PBEsol predicts that a free-standing 2D crystal of Sn4S4TeSe3 (remark: doubtful: the cell and its end members may not have kept one structure) has an E_mix (reference: SnSSe and SnSTe sheets of the same type) of 2.341 meV per atom.